{"formula": "the reaction cyclo[C(C(C)(CH3))CHCHC(CO)CHCH]* → cyclo[C(C(C)(CH3))CHCHC(C)CHCH]* + O* on Ru(10-11)", "xc": "harmonic transition-state theory on RPBE//rev-vdW-DF2", "log10 of the rate constant of the forward reaction in s⁻¹ at 200 °C": 2.8, "log10 of the rate constant of the forward reaction in s⁻¹ at 300 °C": 4.6, "log10 of the rate constant of the forward reaction in s⁻¹ at 400 °C": 5.9, "log10 kb (s⁻¹ per site, unit coverages) at 300 °C": -0.8}
{"formula": "the reaction Ta(NH2)I2* + H* → Ta(NH2)I* + HI* on N-terminated ε-TaN(10-11)", "xc": "harmonic transition-state theory on rev-vdW-DF2", "remark": "this method missed its lab check on barriers; a much lower path may exist; no saddle, and the path may rise further", "base-10 logarithm of the per-site forward rate constant in s⁻¹ at 200 °C and unit coverages": -17.3, "base-10 logarithm of the per-site forward rate constant in s⁻¹ at 300 °C and unit coverages": -12.0, "base-10 logarithm of the per-site forward rate constant in s⁻¹ at 400 °C and unit coverages": -8.2, "log10 kb (s⁻¹ per site, unit coverages) at 300 °C": 4.6}
{"formula": "reaction Ir(MeCp)(cod)* + O* → Ir(cyclo[CCH2CH2CHCHCH2CH2CH])(MeCp)* + OH* on Ir(111)", "case": "cod: 1,5-cyclooctadiene", "xc": "harmonic transition-state theory on RPBE//rev-vdW-DF2", "remark": "a lower path, on which other bonds change too, may exist", "base-10 logarithm of the per-site forward rate constant in s⁻¹ at 200 °C and unit coverages": -0.8, "base-10 logarithm of the per-site forward rate constant in s⁻¹ at 300 °C and unit coverages": 1.6, "base-10 logarithm of the per-site forward rate constant in s⁻¹ at 400 °C and unit coverages": 3.4, "log10 kb (s⁻¹ per site, unit coverages) at 300 °C": -5.1}
{"formula": "surface reaction SiH4_ads → SiH3_ads + H_ads on Mo(110) with 6.2 × 10¹⁴ cm⁻² of preadsorbed Br", "case": "periodic surface cell of 1.12 square nanometres", "xc": "harmonic transition-state theory on RPBE//rev-vdW-DF2", "remark": "an adsorbed state may be short-lived; it may split as it lands", "log10 of the rate constant of the forward reaction in s⁻¹ at 200 °C": 12.5, "log10 of the rate constant of the forward reaction in s⁻¹ at 300 °C": 12.7, "log10 of the rate constant of the forward reaction in s⁻¹ at 400 °C": 12.7}
{"formula": "dissociation of adsorbed CHNH2 into adsorbed CNH2 and H on Rh(111)", "xc": "harmonic transition-state theory on rev-vdW-DF2", "remark": "this method missed its lab check on barriers", "log10 of the rate constant of the forward reaction in s⁻¹ at 200 °C": 10.5, "log10 of the rate constant of the forward reaction in s⁻¹ at 300 °C": 11.1, "log10 of the rate constant of the forward reaction in s⁻¹ at 400 °C": 11.6, "log10 kb (s⁻¹ per site, unit coverages) at 300 °C": 4.2}
{"formula": "splitting of chemisorbed SiHOH into adsorbed SiOH and a hydrogen adatom on Si-terminated MoSi2(112) with the tetragonal structure", "xc": "harmonic transition-state theory on optB88-vdW//rev-vdW-DF2", "remark": "the same calculation in rev-vdW-DF2 missed its lab check on barriers", "log10 of the rate constant of the forward reaction in s⁻¹ at 200 °C": 4.8, "log10 of the rate constant of the forward reaction in s⁻¹ at 300 °C": 6.2, "log10 of the rate constant of the forward reaction in s⁻¹ at 400 °C": 7.1}
{"formula": "the reaction Al(C2H5)I2* → AlI2* + C2H5* on Al-terminated Al3Ti(110)", "xc": "harmonic transition-state theory on rev-vdW-DF2", "remark": "this method missed its lab check on barriers", "log10 of the rate constant of the forward reaction in s⁻¹ at 200 °C": 9.0, "log10 of the rate constant of the forward reaction in s⁻¹ at 300 °C": 9.6, "log10 of the rate constant of the forward reaction in s⁻¹ at 400 °C": 10.0, "log10 kb (s⁻¹ per site, unit coverages) at 300 °C": 11.0, "log10 of the reaction probability per gas-surface collision at 300 °C": 0.0}
{"formula": "elementary step CH3N(CH3)CH2CH2NCH3* → CH3NCH2CHN(CH3)CH3* + H* at the Ni/Si-terminated (111) surface of NiSi", "xc": "harmonic transition-state theory on RPBE//rev-vdW-DF2", "log10 of the rate constant of the forward reaction in s⁻¹ at 200 °C": -1.2, "log10 of the rate constant of the forward reaction in s⁻¹ at 300 °C": 1.2, "log10 of the rate constant of the forward reaction in s⁻¹ at 400 °C": 2.9, "log10 kb (s⁻¹ per site, unit coverages) at 300 °C": -1.7}
{"formula": "reaction CH* → C* + H* on Mo/N-terminated β-Mo2N(001)", "xc": "harmonic transition-state theory on r2SCAN+rVV10//rev-vdW-DF2", "remark": "the same calculation in rev-vdW-DF2 missed its lab check on barriers", "log10 of the rate constant of the forward reaction in s⁻¹ at 200 °C": 8.3, "log10 of the rate constant of the forward reaction in s⁻¹ at 300 °C": 9.1, "log10 of the rate constant of the forward reaction in s⁻¹ at 400 °C": 9.7, "log10 kb (s⁻¹ per site, unit coverages) at 300 °C": 6.4}
{"formula": "the reaction CCCHCHCHO* + O* → CCCHCCHO* + OH* on Cu(111)", "xc": "harmonic transition-state theory on optB88-vdW//rev-vdW-DF2", "remark": "the same calculation in rev-vdW-DF2 missed its lab check on barriers", "base-10 logarithm of the per-site forward rate constant in s⁻¹ at 200 °C and unit coverages": 4.7, "base-10 logarithm of the per-site forward rate constant in s⁻¹ at 300 °C and unit coverages": 6.1, "base-10 logarithm of the per-site forward rate constant in s⁻¹ at 400 °C and unit coverages": 7.1, "log10 kb (s⁻¹ per site, unit coverages) at 300 °C": 4.9}
{"formula": "elementary step AlBrI* → AlBr* + I* at the Al/Sc-terminated (111) surface of Al3Sc", "xc": "harmonic transition-state theory on rev-vdW-DF2", "remark": "this method missed its lab check on barriers", "log10 of the rate constant of the forward reaction in s⁻¹ at 200 °C": 12.1, "log10 of the rate constant of the forward reaction in s⁻¹ at 300 °C": 12.2, "log10 of the rate constant of the forward reaction in s⁻¹ at 400 °C": 12.2, "log10 kb (s⁻¹ per site, unit coverages) at 300 °C": 10.3}
{"formula": "N(CH3)2* + SiH3* formation from SiH3N(CH3)2* on the (210) plane of TiSi with a terminating Si layer (unit cell edges b < c < a)", "xc": "harmonic transition-state theory on rev-vdW-DF2", "remark": "this method missed its lab check on barriers", "log10 of the rate constant of the forward reaction in s⁻¹ at 200 °C": 7.5, "log10 of the rate constant of the forward reaction in s⁻¹ at 300 °C": 8.5, "log10 of the rate constant of the forward reaction in s⁻¹ at 400 °C": 9.2, "log10 kb (s⁻¹ per site, unit coverages) at 300 °C": 8.8, "log10 of the reaction probability per gas-surface collision at 300 °C": 0.0}
{"formula": "the reaction SiN* → N* + Si* on Si-terminated CoSi2(111)", "xc": "harmonic transition-state theory on rev-vdW-DF2", "remark": "this method missed its lab check on barriers; the surface itself rearranges", "log10 of the rate constant of the forward reaction in s⁻¹ at 200 °C": -0.7, "log10 of the rate constant of the forward reaction in s⁻¹ at 300 °C": 1.6, "log10 of the rate constant of the forward reaction in s⁻¹ at 400 °C": 3.3, "log10 kb (s⁻¹ per site, unit coverages) at 300 °C": 8.9}
{"formula": "reaction Al(EtCp)I* → AlI* + (EtCp)* on Al/Co-terminated CoAl(110)", "xc": "harmonic transition-state theory on optB88-vdW//rev-vdW-DF2", "remark": "the same calculation in rev-vdW-DF2 missed its lab check on barriers", "log10 of the rate constant of the forward reaction in s⁻¹ at 200 °C": 7.8, "log10 of the rate constant of the forward reaction in s⁻¹ at 300 °C": 8.7, "log10 of the rate constant of the forward reaction in s⁻¹ at 400 °C": 9.4, "log10 kb (s⁻¹ per site, unit coverages) at 300 °C": 8.2}
{"formula": "loss of one H atom from adsorbed CH3CH2CH to the surface, forming CH3CH2C* and H*, on Si-terminated Mo3Si(110)", "xc": "harmonic transition-state theory on r2SCAN+rVV10//rev-vdW-DF2", "remark": "the same calculation in rev-vdW-DF2 missed its lab check on barriers", "log10 of the rate constant of the forward reaction in s⁻¹ at 200 °C": 8.9, "log10 of the rate constant of the forward reaction in s⁻¹ at 300 °C": 9.7, "log10 of the rate constant of the forward reaction in s⁻¹ at 400 °C": 10.2, "log10 kb (s⁻¹ per site, unit coverages) at 300 °C": 11.1}
{"formula": "elementary step Ta(CH3CH(CH2)CH3)(CH3)3Cl* → Ta(CH3C(CH2)CH3)(CH3)3Cl* + H* over Al3Ta(110) with Al termination", "xc": "harmonic transition-state theory on r2SCAN+rVV10//rev-vdW-DF2", "remark": "the same calculation in rev-vdW-DF2 missed its lab check on barriers; further bonds break past the saddle", "log10 of the rate constant of the forward reaction in s⁻¹ at 200 °C": 3.1, "log10 of the rate constant of the forward reaction in s⁻¹ at 300 °C": 4.9, "log10 of the rate constant of the forward reaction in s⁻¹ at 400 °C": 6.2, "log10 kb (s⁻¹ per site, unit coverages) at 300 °C": 10.4}